As<sub>2</sub>In<sub>2</sub>KORb in #8, applied [010]–[100] shear of +2.25% by SOGGA → E<sub>strain</sub> 0.797 meV per atom, shearing stress (τ) 0.436 GPa
ordered Ge<sub>0.25</sub>Si<sub>0.75</sub> in #115, applied [100]–[001] shear of +3% by Tersoff (force field) → E<sub>strain</sub> 4.004 meV per atom, shearing stress (τ) 2.069 GPa
BaLaNO in #160, (10-10) plane strained biaxially by +1% by PBEsol+D4 → E<sub>strain</sub> 0.504 meV per atom, average in-plane stress (σ<sub>xx</sub> + σ<sub>yy</sub>)/2 (tensile > 0) 0.976 GPa
Ga4AlP4As in Imm2, +0.8% biaxial strain in the (010) plane by MACE-MPA-0 (machine-learned potential) → E<sub>strain</sub> 1.351 meV per atom, average in-plane stress (σ<sub>xx</sub> + σ<sub>yy</sub>)/2 (tensile > 0) 1.257 GPa
Mg3CdS4 in P-43m, -1.5% uniaxial strain along [001] by PBEsol → E<sub>strain</sub> 0.454 meV per atom, uniaxial stress σ (positive in tension) -0.389 GPa
half-Heusler GaPtTa, [110] axis strained uniaxially by -2% by PBEsol → E<sub>strain</sub> 4.814 meV per atom, uniaxial stress σ (positive in tension) -4.019 GPa
Na4ZnAs2 in R-3m, -2.4% biaxial strain in the (0001) plane, other dimensions held by PBEsol → E<sub>strain</sub> 5.654 meV per atom, average in-plane stress (σ<sub>xx</sub> + σ<sub>yy</sub>)/2 (tensile > 0) -1.503 GPa
Al<sub>2</sub>B<sub>2</sub>GaN<sub>5</sub> in #160, (0001) plane strained biaxially by -0.75% by PBEsol → E<sub>strain</sub> 1.750 meV per atom, average in-plane stress (σ<sub>xx</sub> + σ<sub>yy</sub>)/2 (tensile > 0) -4.075 GPa
K2TaNbO6 in Imm2, -1% biaxial strain in the (010) plane by r2SCAN (remark: doubtful: the cell's symmetry or starting geometry may have kept it from a lower structure) → E<sub>strain</sub> 2.883 meV per atom
Bi<sub>2</sub>GeO<sub>5</sub> in #36, (001) plane strained biaxially by +3% by r²SCAN+rVV10 → E<sub>strain</sub> 14.90 meV per atom, average in-plane stress (σ<sub>xx</sub> + σ<sub>yy</sub>)/2 (tensile > 0) 5.194 GPa
FH<sub>4</sub>K<sub>5</sub> in #166, applied [0001]–[11-20] shear of +2.4% by r2SCAN → E<sub>strain</sub> 0.540 meV per atom, shearing stress (τ) 0.333 GPa
R-niobium pentoxide, applied [010]–[001] shear of +3.6% by PBEsol → E<sub>strain</sub> 2.885 meV per atom, shearing stress (τ) 1.846 GPa
ordered Sr<sub>0.25</sub>Ca<sub>0.75</sub>O in #221, (001) plane strained biaxially by +1% by r2SCAN → E<sub>strain</sub> 2.138 meV per atom, average in-plane stress (σ<sub>xx</sub> + σ<sub>yy</sub>)/2 (tensile > 0) 2.267 GPa
In3BN2P2 in P-4m2, +1.5% biaxial strain in the (001) plane, other dimensions held by HISS+SOC → E<sub>strain</sub> 6.325 meV per atom, average in-plane stress (σ<sub>xx</sub> + σ<sub>yy</sub>)/2 (tensile > 0) 4.003 GPa
YBiO2I2 in P4mm, +3% biaxial strain in the (001) plane, other dimensions held by r²SCAN+D3(BJ) → E<sub>strain</sub> 19.29 meV per atom, average in-plane stress (σ<sub>xx</sub> + σ<sub>yy</sub>)/2 (tensile > 0) 3.985 GPa
ordered Al<sub>0.5</sub>Ga<sub>0.5</sub>N in #160, (0001) plane strained biaxially by -0.8% by vdW-DF-C09 → E<sub>strain</sub> 2.055 meV per atom, average in-plane stress (σ<sub>xx</sub> + σ<sub>yy</sub>)/2 (tensile > 0) -3.765 GPa
wurtzite cadmium selenide, [11-20] axis strained uniaxially by +1.5% by PET-MAD-S 1.6 (machine-learned potential) → E<sub>strain</sub> 0.892 meV per atom, uniaxial stress σ (positive in tension) 0.651 GPa
gallium(III) telluride in #109, (001) plane strained biaxially by +1.5% by PET-MAD-S 1.6 (machine-learned potential) → E<sub>strain</sub> 2.856 meV per atom, average in-plane stress (σ<sub>xx</sub> + σ<sub>yy</sub>)/2 (tensile > 0) 0.839 GPa
CSi<sub>2</sub>Sn in #42, (001) plane strained biaxially by +3.6% by MS1 → E<sub>strain</sub> 30.18 meV per atom, average in-plane stress (σ<sub>xx</sub> + σ<sub>yy</sub>)/2 (tensile > 0) 7.018 GPa
AlB<sub>2</sub>N<sub>3</sub> in #44, [010] axis strained uniaxially by -1.5% by PET-OMAD-S (machine-learned potential) → E<sub>strain</sub> 2.843 meV per atom, uniaxial stress σ (positive in tension) -8.536 GPa
Mg5ZnS2Te4 in P3m1, +1.2% biaxial strain in the (0001) plane by PBEsol → E<sub>strain</sub> 1.947 meV per atom, average in-plane stress (σ<sub>xx</sub> + σ<sub>yy</sub>)/2 (tensile > 0) 0.898 GPa
ordered InAs<sub>0.25</sub>P<sub>0.25</sub>Sb<sub>0.5</sub> in #82, [001] axis strained uniaxially by -1% by Hartree-Fock → E<sub>strain</sub> 0.627 meV per atom, uniaxial stress σ (positive in tension) -0.607 GPa
ordered K<sub>0.5</sub>Li<sub>0.5</sub>CuBr<sub>2</sub> in #23, uniaxially strained by +1% along [010], zero transverse strain by CHGNet 0.3.0 (machine-learned potential) → E<sub>strain</sub> 0.129 meV per atom, uniaxial stress σ (positive in tension) 0.140 GPa
tetragonal Zn4Cu6VTa in I4/mmm, +2.4% shear strain between [110] and [001] by PET-OMAD-S (machine-learned potential) → E<sub>strain</sub> 2.255 meV per atom, shearing stress (τ) 2.364 GPa
CGeSi<sub>10</sub> in #156, (0001) plane strained biaxially by -1% by PBEsol → E<sub>strain</sub> 2.331 meV per atom, average in-plane stress (σ<sub>xx</sub> + σ<sub>yy</sub>)/2 (tensile > 0) -2.053 GPa
BaBi<sub>2</sub>O<sub>4</sub> in #12, (100) plane strained biaxially by -1.2% by PET-OMAD-S+D3(BJ) (machine-learned potential) → E<sub>strain</sub> 1.504 meV per atom, average in-plane stress (σ<sub>xx</sub> + σ<sub>yy</sub>)/2 (tensile > 0) -1.187 GPa
Ag<sub>2</sub>Br<sub>3</sub>Cl<sub>2</sub>Cs<sub>3</sub> in #139, [110] axis strained uniaxially by +1% by PBEsol → E<sub>strain</sub> 0.368 meV per atom, uniaxial stress σ (positive in tension) 0.327 GPa
Rb2HgGeSe4 in I-42m, -1% biaxial strain in the (100) plane by PET-OMat-S (machine-learned potential) → E<sub>strain</sub> 0.901 meV per atom, average in-plane stress (σ<sub>xx</sub> + σ<sub>yy</sub>)/2 (tensile > 0) -0.469 GPa
ordered In<sub>0.8</sub>Al<sub>0.2</sub>P<sub>0.2</sub>As<sub>0.8</sub> in #44, [100] axis strained uniaxially by +3% by r2SCAN → E<sub>strain</sub> 6.248 meV per atom, uniaxial stress σ (positive in tension) 2.469 GPa
Hf2Si in I4/mcm, +2.4% biaxial strain in the (001) plane by LDA → E<sub>strain</sub> 19.64 meV per atom, average in-plane stress (σ<sub>xx</sub> + σ<sub>yy</sub>)/2 (tensile > 0) 7.216 GPa
BeBrCl<sub>2</sub>Cs in #9, [100] axis strained uniaxially by +2.4% by PBEsol → E<sub>strain</sub> 0.880 meV per atom, uniaxial stress σ (positive in tension) 0.371 GPa
Al<sub>2</sub>Mg<sub>2</sub>S<sub>2</sub>Se<sub>3</sub> in #164, [1-100] axis strained uniaxially by -4.5% by r²SCAN+D3(BJ) → E<sub>strain</sub> 13.57 meV per atom, uniaxial stress σ (positive in tension) -4.360 GPa